First-principles data

| Formula | Symmetry | System | Method | Remark | Result |
|---|---|---|---|---|---|
| gas-phase ion-pair formation e⁻ + GaMeI → GaMe⁺ + I⁻ + e⁻ | - | - | B2GP-PLYP-D3(BJ)//ωB97X-D3(BJ) | not checked against measurements | thermochemical reaction threshold ΔE(0 K) 6.62 eV |
| the reaction SiF4* → SiF3* + F* on Ni-terminated δ-Ni2Si(100) (axes b < a < c) | - | - | rev-vdW-DF2 | - | breaking Si-F bond distance at the TS 1.76 angstrom; transition-state imaginary-mode wavenumber with immobile slab atoms, sign dropped 58 cm⁻¹; net Bader charge on the adsorbate in the activated complex -0.47 e; ΔE_ZPE‡ for the forward reaction -0.04 eV |
| AlH2(acac) adsorbed on the Ir(111) surface | - | acac: acetylacetonate | detailed balance with unit sticking on optB88-vdW//rev-vdW-DF2 | the same calculation in rev-vdW-DF2 missed its lab check on binding energies; a bond is so stretched that an adsorbate may be little more than its pieces | log10(k_des/s⁻¹) at 200 °C -20.8; log10(k_des/s⁻¹) at 300 °C -14.1; log10(k_des/s⁻¹) at 400 °C -9.4 |
| gaseous Ga(C7H9O2)3 (C7H9O2 has SMILES CC(=O)C1=C([O-])CCC1) | - | from the crystal with space group P21/c, 4 formula units per primitive cell, hypothetical packing copied from the Al analogue | rev-vdW-DF2 | - | electric dipole moment 0.52 D; mean Ga-O bond length 1.985 angstrom |
| Gd-doped wurtzite GaN with Gd on 16.7% of cation sites | - | (0001) layer under equibiaxial strain of +2%, one Ga40Gd8N48 special quasi-random cell, domain-wall-free polarity inversion through the h-BN-like layered structure | DFT (PBEsol) | - | spontaneous polarization Ps (half the switched charge along c) 111.9 μC/cm2 |
| gaseous AlH2(iPr) | - | name: dihydrido(isopropyl)aluminium | ωB97X-D3(BJ) | - | zero-point energy EZP 2.889 eV |
| pristine RuAl(110) | - | C atom (bonded to O and 2 C, and to Ru of the surface; one of 2 alike) of intact adsorbed hexafluoroacetylacetone (enol), adsorbate coverage of 1.00 per nm² | r2SCAN on r2SCAN+rVV10 geometries | - | ground-state partial charge on C from Bader analysis 0.42 e; net Bader charge of the core-ionized carbon atom, core-hole charge included -0.55 e; gain in QTAIM electron population of the adsorbate due to the core hole (exaggerates the charge transfer) 0.78; range of initial-state C 1s core-level shifts among like atoms (max − min) 0.20 eV |
| trigonal yttrium oxyfluoride | - | Ga_Y center, using elemental reference phases for the atomic chemical potentials | HSE06 hybrid DFT | a hybrid suits this metal reservoir poorly; not checked against measurements | formation energy with the Fermi level at midgap 5.72 eV; stable charge state q at midgap EF 0.00 e; energy of formation for net charge 0 with the electron chemical potential at the VBM 5.72 eV; energy of formation for net charge -2 with the electron chemical potential at the VBM 15.77 eV |
| antipolar o-HfO2 (Pbca) with Si substituted at 3.12% of the cation sites | - | fully relaxed, single Hf31SiO64 SQS | r2SCAN+rVV10 | - | Bader charge of Si (average) 3.27 e; Bader charge of Hf (average) 2.73 e; Bader charge of O (average) -1.37 e |
| the gas-phase dissociation Pd(O2CH) → Pd + O2CH | - | - | r2SCAN-D4//ωB97X-D3(BJ) | not checked against measurements | bond dissociation energy (BDE) at 0 K 3.13 eV |
| clean (0001) surface of ruthenium in comparison with amorphous TiO2 bearing 4.1 OH per square nanometer | - | initial uptake of (benzene)(1,3-cyclohexadiene)ruthenium with no inhibitor, precursor pressure at the surface 10 Pa | transition-state theory on optB88-vdW//r2SCAN+rVV10 (no better than guessing on published processes) | r2SCAN+rVV10 missed its lab check on sticking probabilities; first steps on ideal surfaces, not a film's selectivity; one patch of a glass that a learned potential made; the limits are for a further step that takes 1 s or no time; this approach missed its lab check on selectivity; uptake on Ru(0001) may be too high; uptake on TiO2 may be too low | minimum log10 ratio of the uptake rate on Ru(0001) to that on TiO2 at 150 °C 0.0; minimum log10 ratio of the uptake rate on Ru(0001) to that on TiO2 at 250 °C 0.0; minimum log10 ratio of the uptake rate on Ru(0001) to that on TiO2 at 350 °C 0.2; orders of magnitude by which uptake on Ru(0001) is faster than on TiO2 at 150 °C, upper limit 1.6; orders of magnitude by which uptake on Ru(0001) is faster than on TiO2 at 250 °C, upper limit 5.1; orders of magnitude by which uptake on Ru(0001) is faster than on TiO2 at 350 °C, upper limit 7.4 |
| gas-phase reaction Ti(NMe2)3(hfac) → Ti(NMe2)3 + hfac | - | hfac: hexafluoroacetylacetonato | PBE0-D3(BJ) | - | shortest Ti-O bond length to the leaving ligand in the reactant 2.091 angstrom; longest Ti-O bond length to the leaving ligand in the reactant 2.166 angstrom; total Wiberg-Mayer bond order to the leaving ligand 0.63; q_Bader(LG), reactant (LG = leaving group) -0.81 e; vertical bond dissociation energy, electronic energy only 559 kJ mol⁻¹ |
| Ti(CH3CH(CH3)O)3(CH3C(CH3)O) adsorbed on N/Ti-terminated TiN(100) | - | - | rev-vdW-DF2 | this method missed its lab check | formation energy w.r.t. Ti(s) + CH4(g) + H2O(g) + H2(g) 1.43 eV |
| *MoO2 → *MoO + *O on Mo(321) predosed with silicon to 16.2 atoms nm⁻² | - | A = 1.11 nm² | optB88-vdW//rev-vdW-DF2 | the same calculation in rev-vdW-DF2 missed its lab check on clean surfaces' barriers; the surface itself rearranges; the barrier may be far too high, as the path may not begin at the reactant's lowest pose; the saddle has no imaginary mode on a rigid slab | Ea from the adsorbed reactant 1.47 eV |
| m-hafnium oxide | - | Si_Hf center, charge +1, spin 1/2, about C1 symmetry, nucleus: O with 3 Hf at 2.04 to 2.14 Å, 2.71 Å from the atom with the most spin | PBEsol on HSE06 geometries | - | a_iso(¹⁷O) -4.61 MHz; anisotropic part b of the ¹⁷O hyperfine interaction (A∥ = a_iso + 2b) -7.69 MHz; ¹⁷O CQ 0.44 MHz; ∫(ρ↑ − ρ↓) dV over the atom's Voronoi cell 0.049 electrons |
| bare NiSi(010), in the setting Pnma, whose b is the shortest axis | - | MoOCl4 adsorbed, 1.13 nm² cell | transition-state theory on optB88-vdW//r2SCAN+rVV10 | not checked against measurements; the slab has a lower form | molecular desorption activation energy from the local Arrhenius slope at 250 °C 3.61 eV; log10(k_des/s⁻¹) for molecular desorption at 150 °C -25.2; log10(k_des/s⁻¹) for molecular desorption at 250 °C -17.0; log10(k_des/s⁻¹) for molecular desorption at 350 °C -11.4; log10(k_des/s⁻¹) for molecular desorption at 450 °C -7.4 |
| boron nitride | F-43m | H_i center, +1 charge state, 1 × 10²⁰ defects per cm³, excluding phonon scattering by free carriers | PBEsol (partly with r2SCAN force constants) + T-matrix and Boltzmann transport | the same calculation in r2SCAN missed its lab check on dopants that give free carriers; the defect's scattering is probably a little low; from a small supercell, whose images affect the defect strongly; rough, as an atom is too loosely held to be harmonic | LTC at room temperature with the defect modelled as massless and altering only the interatomic force constants 496 W/(m·K) |
| SiCl3I adsorbed on Si-terminated C54-TiSi2(111) | - | - | rev-vdW-DF2 | - | change in zero-point energy upon adsorption 0.02 eV; sum of net atomic Bader charges over the adsorbate -0.04 e; ΔWF on adsorption, 1.36 nm² per adsorbate -0.02 eV; top harmonic vibrational frequency of the adsorbed species 577 cm⁻¹ |
| low quartz (silica) | - | Ir_i center, lowest-energy configuration for each charge state | HSE06 hybrid DFT | not checked against measurements | charge-state transition level (+1/0) referenced to the VBM 4.01 eV; linear pressure coefficient of ε(+1/0) − E_VBM 65 meV/GPa; d[EC − ε(+1/0)]/dP 40 meV/GPa |
| amorphous In-Ga oxide (In:Ga = 3:1) | - | O atom (bonded to 3 In at 2.03 to 2.10 Å), defect-free, quenched sample 4 | r2SCAN meta-GGA | such values missed their lab check; a learned potential made the glass | ¹⁷O NMR quadrupolar coupling parameter C_Q 5.32 MHz; EFG tensor asymmetry 0.20 |
| surface dissociation step SiH2Cl2* + * → SiH2Cl* + Cl* on Co/Si-terminated CoSi(100) | - | - | optB88-vdW//rev-vdW-DF2 | the same calculation in rev-vdW-DF2 missed its lab check; it probably has a faster way to split | Ea from the adsorbed reactant 0.41 eV; transition-state energy referenced to the vapour-phase reactant -1.19 eV |
| amorphous 1:3:6 indium-gallium-zinc oxide | - | Ga atom (bonded to 4 O; to 5 O without the defect; 3.23 Å from the defect) at interstitial H (charge +1; as a hydroxyl; nearest metals Zn at 2.4 Å, Zn at 2.5 Å, Zn at 2.6 Å, Zn at 2.8 Å and Zn at 2.9 Å) | r2SCAN meta-GGA | not checked against measurements; a learned potential made the glass; includes a lasting rearrangement of the glass; without the cell's charged background, about 0.2 eV higher per unit of positive charge; with the core hole its sign may differ | Ga 1s BE shift (initial state only) vs. mean Ga BE of the defect-free film 0.18 eV; initial-state Ga 1s core-level binding energy shift relative to the same atom in the defect-free structure -0.06 eV |
| amorphous InGaZnO4 | - | Ga atom (with a share of the trapped electrons; neighbours O at 1.88, 1.93 and 1.97 Å; nearest metal Ga at 3.12 Å; 1.76 Å from the defect) at an O vacancy (charge 0; the missing O was bonded to 1 In and 3 Ga; nearest metals Ga at 1.8 Å, Ga at 2.3 Å, Ga at 2.3 Å, In at 2.4 Å and Ga at 3.6 Å) | LAK on r2SCAN geometries | such values missed their lab check; a learned potential made the glass; it may ionize in a larger cell | gallium-71 quadrupolar coupling C_Q 11.7 MHz; EFG tensor asymmetry 0.59 |
| the reaction CH3C(O)CHC(CH2)O* → CH3C(CH)O* + CH2CO* on Cu(111) | - | - | rev-vdW-DF2 | this method missed its lab check | Ea from the adsorbed reactant 1.32 eV |
| N dopant at the O site of amorphous Ga-Zn-O with cation ratio Ga:Zn = 1:1 | - | site: O, original bonds: O–Ga 1.83 Å, O–Ga 1.84 Å, O–Zn 1.98 Å | r2SCAN meta-GGA | a learned potential made the glass; not checked against measurements, and a related check on crystals missed; a single hole may be bound too weakly; one site in one model; the holes would rather be in the valence band | charge-state transition level (+1/0) under the CBM 2.38 eV; charge-state transition level (+1/0) referenced to the VBM -0.53 eV |
| organosilicate glass (SiCOH) with 25% of its bridges as Si-CH2-Si (Si32C16O48H32 model) | - | one CO molecule, min.-energy site, 1 cell, d(center–nearest atom) = 2.8 Å in pristine glass, min. contact d(O···H) = 2.82 Å | rev-vdW-DF2 on r2SCAN+rVV10 geometries | not checked against measurements; the glass is a bond-switching model | E_sol (vs. free gas, < 0 if bound) -0.27 eV |
| non-crystalline Ni2Al3 | - | generated by the melt-quench method, ionic motion neglected | LDA + Kubo-Greenwood on PBEsol geometries | the same calculation in r2SCAN missed its lab check on glasses; a learned potential made the glass | residual resistivity 106 μΩ·cm |
| amorphous HfO2 sandwiched between Ti3AlC(001) electrodes | - | Hf atom (bonded to 5 O at 2.01 to 2.27 Å and 1 Al at 3.02 Å; 2.6 Å into the amorphous HfO2 from the electrode's outer plane) in a stack | LAK ΔSCF on r2SCAN geometries | atoms' shifts narrowly missed their lab check; one small model of the interface; the stack's own moments are left out; a final state screened by an electron from the metal, up to 1 eV under the poorly screened one; the oxide's binding energies are probably too high | Hf 4f binding-energy shift from gaseous HfF4 (Fermi-level reference for the solid, vacuum-level reference for the gas) -8.60 eV |
| gaseous WO2Cl2 | - | name: dichlorodioxotungsten | ωB97M-V//ωB97X-D3(BJ) | - | O 2p character of the orbital vacated on vertical ionization 96 %; r.m.s. radius of the orbital that loses an electron on vertical ionisation 1.6 angstrom |
| gas-phase dissociative ionization e⁻ + MoCp(allyl)(CO) → Mo(allyl)(CO)⁺ + Cp + 2 e⁻ | - | - | ωB97M-V//ωB97X-D3(BJ) | not checked against measurements; a ground state's spin is unsure | thermochemical reaction threshold ΔE(0 K) 10.90 eV |
| bare Ta(110) surface | - | reaction Ru(dmbd)(CO)3 → Ru(dmbd)(CO)2* + CO* (dissociative adsorption; dmbd = 2,3-dimethylbutadiene), surface supercell of 1.23 nm² | r2SCAN+rVV10 | not checked against measurements | adsorption energy before reaction, E(adsorbed) − E(separated) -8.10 eV; product energy referenced to the separated reactants -8.55 eV |
| zinc-blende Si0.5Ge0.5 | - | Se_Si center, atomically ordered alloy, net magnetization 1 μB/cell (q = +1), 0 μB/cell (q = 0) | HISS + one-dimensional multiphonon theory with HSE06 coupling | from an extrapolated curve; other routes probably dominate; such values missed their lab check badly, and real capture can be far faster | σn (direct multiphonon, 300 K, q = +1) 5.6e-19 cm² |